First-principles data

With RPBE ΔSCF on r2SCAN+rVV10 geometries, we obtain for a B atom (bonded to 3 Cl, and to 3 Cu of the surface) of intact adsorbed BCl3 on clean Cu(111) (areal coverage of 1.14 per square nanometer) (remark: not checked against measurements) a core-level B 1s binding-energy shift (relative to B bonded to 3 Cl in gaseous BCl3, after adding the adsorbate-free surface's work function) of -3.63 eV.

With DD-PBE0, we obtain for F on O's site in amorphous InGaZnO4 of low density (5.53 g/cm³) (at an O site originally bonded to Ga at 1.90 Å, Zn at 2.02 Å, In at 2.11 Å, Zn at 2.12 Å, Fermi level at the conduction band minimum, against ½F2 and ½O2) (remark: a learned potential made the glass; not checked against measurements; one site in one model) a formation energy (charge +1) of -0.35 eV.

With r2SCAN ΔSCF on r2SCAN+rVV10 geometries, we obtain for a surface O atom (bonded to Si, and to In of the adsorbate; 0.4 Å below the adsorbate-free surface's top heavy atom; one of 2 alike) beside the adsorbed product of the step O-H* + O-InMe2* → (O)2InMe* + CH4 (earlier: InMe3 binds at O-H and loses Me as CH4) on a-SiO₂ (4.1 OH/nm²) (areal coverage of 0.69 per square nanometer) (remark: its lab check passed, but had no case like this; one small patch, and a learned potential made the glass; the surface is metastable, as it has a lower form; the product may have lower forms) a core-level O 1s binding energy (from the vacuum level of the adsorbate-free surface, calibrated to one measured line) of 536.69 eV, a core-level O 1s binding-energy shift (relative to the substrate's own line) of -1.51 eV, an initial-state part of the O 1s shift (relative to the substrate's own line) of -1.01 eV and a final-state (screening) part of the O 1s shift (relative to the substrate's own line) of -0.50 eV.

With TASK, we obtain for an O vacancy near the interface of amorphous HfO2 on amorphous In2O3 (4.2 Å into the amorphous In2O3 from interface 2, at a site bonded to 4 In) (remark: one site in one model; one charge is only metastable; the defect moves or rebonds away from this site; not converged with the cell's size; a lower structure may be missing; the same calculation in HSE06 missed its lab check) a transition level above valence band of amorphous In2O3 (+2/0) of 3.00 eV.

Calculations on the reaction RuO4 → RuO3* + O* at a full inhibitor layer of acetylacetone (enol) (bound by Hacac → C5H7O2* + ½ H2; 2.5 per nm²), less one molecule per cell, on clean Ru(0001) (1.57 nm² of surface per supercell) with rev-vdW-DF2//r2SCAN+rVV10 (remark: not checked against measurements) yield a transition-state energy (relative to the separated reactants) of -4.32 eV and a shift of the transition-state energy by the inhibitor (inhibited less uninhibited surface, each at its best site) of 0.21 eV.

Calculations on a polycrystalline CsCl-type RuAl interconnect line with a 1 nm nonconducting liner (trench twice as deep as wide, 295 K, diffuse walls, grains as long as the conductor is wide) with r2SCAN + a Boltzmann-Landauer line model (remark: not checked against measurements; some of the line model's inputs missed their lab checks; the grain boundaries' resistance may not be converged; a grain boundary is taken without spin, though a magnetic state lies lower; another form of a grain boundary would change it) yield a resistance per length (8 nm wide trench) of 4230 Ω/μm, a resistance per length (10 nm wide trench) of 1990 Ω/μm, a resistance per length (15 nm wide trench) of 562 Ω/μm, a resistance per length (20 nm wide trench) of 244 Ω/μm, a resistance per length (50 nm wide trench) of 22.2 Ω/μm and a resistance per length (12 nm wide trench) of 1110 Ω/μm.

Calculations on a slab model of the orthorhombic Pca21 HfO₂ (010) surface (free-standing, 6 cation layers) (polar axis along c, 1 H₂O adsorbed on each surface per 26 Å² cell) with r2SCAN+rVV10 (remark: not checked against measurements) yield an effective coordination number in cation layer 1 (counted from the surface, mean of both faces) of 6.1, an effective coordination number in cation layer 2 (counted from the surface, mean of both faces) of 6.8 and an effective coordination number in cation layer 3 (counted from the surface, mean of both faces) of 6.9.

Calculations on the removal of one surface atom as SiF(g) on Si(100)(2×1)-H (one H atop each dimer atom) with 5.1 F per nm² substituted for H (periodic surface cell, 1.18 nm² in area) with RPBE//r2SCAN+rVV10 (remark: not checked against measurements; an upper bound) yield a removal energy (at the easiest site found, with any ligands taken from the surface) of 5.14 eV.

Calculations on a metal with a share of the trapped electrons at an O vacancy holding one H (charge -1; with two electrons trapped on metals) in amorphous In-Ga oxide (In:Ga = 3:1) with r2SCAN ΔSCF (remark: not checked against measurements; a learned potential made the glass; most sites may ionize in a larger cell; most sites are probably less stable than at charge +1) yield a scatter (1σ) of the core-level Ga 2p binding-energy shift (over 6 sites where that is Ga) of 0.27 eV.

With harmonic transition-state theory on rev-vdW-DF2, we obtain for dissociation of adsorbed SiBr₂Cl₂ into SiBr₂Cl* and Cl* on Si-terminated C54 TiSi₂(111) (remark: this method missed its lab check on barriers) a log10 of the forward rate constant in s⁻¹ (200 °C) of 7.2, a log10 of the forward rate constant in s⁻¹ (300 °C) of 8.1, a log10 of the forward rate constant in s⁻¹ (400 °C) of 8.8, a log10 of the backward rate constant in s⁻¹ (300 °C, per site at unit coverages) of 0.3 and a log10 of the reaction probability per collision from the gas (300 °C) of -5.4.

Calculations on a single Cu adatom on two layers of pseudomorphic Ti on Ta(110) with DFT (PBEsol) (remark: the same calculation in r2SCAN+rVV10 missed its lab check on metal adatoms; the added element's arrangement is assumed) yield an adsorption energy from the free atom (negative if bound) of -3.913 eV.

With HSE06 hybrid DFT, we obtain for Nb replacing Si in beta-silicon nitride (overall spin moment 2 μB when the defect charge is -1, 1 μB when it is -2) a transition level above valence band (-1/-2) of 5.14 eV and a transition level below conduction band (-1/-2) of 0.63 eV.

Calculations on a Si atom (bonded to O and 3 C) of intact adsorbed SiMe3(OMe) on bare Mo(110) (coverage 0.89 per nm²) with r2SCAN+rVV10 yield a bond length Si-O of 1.71 Å, a shortest bond length Si-C of 1.85 Å, a longest bond length Si-C of 1.86 Å and a height above the adsorbate-free surface's top heavy atom of 3.6 Å.

With r2SCAN+rVV10, we obtain for a free-standing (100) film of 6 cation layers cut from polar orthorhombic (Pca21) ZrO2 (polar axis c, at +1.5% biaxial strain, bare) (remark: not checked against measurements) an energy of the equally strained crystal that it was cut from relative to the bulk monoclinic (P21/c) phase without strain of 54.9 meV per cation.

Calculations on the reaction Mo(cht)(CO)3 → C10H7MoO3* + H* (by C-H scission; Mo(cht)(CO)3 = tricarbonyl(cycloheptatriene)molybdenum) on Cu₂O(100) with 5.6×10¹⁴ cm⁻² bridging OH (copper native oxide model) (at a gas pressure of 10 Pa, in a 1.43 nm² simulation cell) with transition-state theory on rev-vdW-DF2//r2SCAN+rVV10 (remark: this method missed its lab check on sticking probabilities; with estimated vibrations) yield a log10 of the rate constant of the reaction from the adsorbed state in s⁻¹ (250 °C) of -2.2.

Calculations on Ge on Zn's site in ZnTe (F-43m) with HSE06 hybrid DFT (remark: a further charge may be stable) yield a highest stable charge of 2 e.

Calculations on an ordered monolayer of the aminosilane C22H49NSi (O-H* + R-SiMe2(NMe2) → O-SiMe2R* + HNMe2, R = octadecyl) on 4H-SiC(0001), with one OH on each top Si atom with rev-vdW-DF2 (remark: this kind of calculation missed its lab check; on the hexagonally stacked one of this polytype's two terraces) yield a packing density with the lowest energy per molecule (out of 2.04, 2.44 and 3.05) of 2.04 molecules/nm².

With transition-state theory on r2SCAN+rVV10, we obtain for the reaction [C6H5S]* + Ru(EtCp)2 → EtCp* + [C6H5S]Ru(EtCp) (Ru(EtCp)2 = bis(ethylcyclopentadienyl)ruthenium) at a full inhibitor layer of benzenethiol (bound by PhSH → C6H5S* + ½ H2; 2.8 per nm²) on TiN (100), bare (at a gas pressure of 10 Pa, in a 1.78 nm² simulation cell) (remark: not checked against measurements; from a constrained structure, not a true saddle; the constraint may raise the top; the products lie above the transition state; with estimated vibrations) a log10 of the net rate per site in s⁻¹, ignoring competing reactions (150 °C) of -28.5, a log10 of the net rate per site in s⁻¹, ignoring competing reactions (250 °C) of -22.4 and a log10 of the net rate per site in s⁻¹, ignoring competing reactions (350 °C) of -18.4.

Calculations on an O atom (bonded to 1 Ga and 3 Zn at 1.90 to 2.08 Å) in amorphous Ga-Zn-O with Ga:Zn = 2:1 (defect-free quenched configuration #2) with LAK on r2SCAN geometries (remark: such values missed their lab check; a learned potential made the glass; the sign means little, as η is near 1) yield a quadrupole coupling C_Q of ¹⁷O of -2.47 MHz.

With transition-state theory on rev-vdW-DF2//r2SCAN+rVV10, we obtain for the reaction [C6H5N]H* + HfCp2Cl2 → [C6H5N]Hf(C5H5)2Cl* + HCl (HfCp2Cl2 = dichlorobis(cyclopentadienyl)hafnium) at a full inhibitor layer of aniline (bound by aniline → C6H6N* + ½ H2; 2.0 per nm²) on bare W(110) (1.48 nm² cell, gas at 10 Pa) (remark: not checked against measurements; from a constrained structure, not a true saddle; with estimated vibrations) a log10 of the rate constant of the reaction from the adsorbed state in s⁻¹ (250 °C) of 2.8.

Calculations on an O atom (neighbours Ga at 1.80 Å (which has 4 O), Zn at 1.91 Å (4 O), Zn at 1.95 Å (4 O)) in a-In–Ga–Zn–O with cation ratio In:Ga:Zn = 1:1:2 (pristine structure from quench run 4, 1 eV line broadening, absolute energy scale set by the measured peak of ZnO) with r2SCAN with a full core hole (remark: not checked against measurements; a learned potential made the glass) yield a peak cross-section of the O K-edge absorption (1st of 2 peaks) of 1.05 Mb and a peak cross-section of the O K-edge absorption (2nd of 2 peaks) of 1.00 Mb.

With rev-vdW-DF2//r2SCAN+rVV10, we obtain for atomic Cl adsorbed on bare Si0.5Ge0.5(100), with buckled dimers (p(2×2)) (surface concentration 0.82E14 cm-2) (remark: the same calculation in r2SCAN+rVV10 missed its lab check; one random arrangement of the alloy) an adsorption energy (negative if bound) of -3.65 eV and an adsorption energy (against half a free Cl2 molecule) of -2.23 eV.

Calculations on a slab model of the orthorhombic Pca21 Hf₀.₅Zr₀.₅O₂ (110) surface (free-standing, 8 cation layers) (polarization along c, alternating Hf and Zr planes, 1 O per 37 Å² cell on each surface replaced by 2 Cl each) with one-shot HSE06 on r2SCAN+rVV10 orbitals and geometries (remark: this method missed its lab check; the k-mesh can miss a band edge) yield an ionisation energy (from the bulk band edge, mean of both faces) of 9.63 eV.

With PBEsol + transition-state theory with r2SCAN vibrations, we obtain for Al₃Zr (zirconium trialuminide) (Pm3̄m) (0.2 at.% Zr-rich) (remark: the same calculation in r2SCAN missed its lab check on diffusion in compounds; a lower path may exist) a Arrhenius activation energy at 300 °C of the net-transport (not tracer) diffusivity of Zr of 1.48 eV, a log10 of the net-transport (not tracer) diffusivity of Zr in cm²/s at 100 °C of -25.5, a log10 of the net-transport (not tracer) diffusivity of Zr in cm²/s at 300 °C of -18.6 and a log10 of the net-transport (not tracer) diffusivity of Zr in cm²/s at 400 °C of -16.6.